PdTeIBr (P-1) was studied in HSE06, where its calculated E_gap equals 0.85 eV.

MgGa2As2S4 (#164) was studied in HSE06, where its calculated E_gap equals 1.56 eV.

Within HSE06, Tc4O11F6 (P-1) is found to have a calculated E_gap of 3.08 eV.

RbSbF6 (R-3) was studied in HSE06, where its calculated E_gap equals 7.76 eV.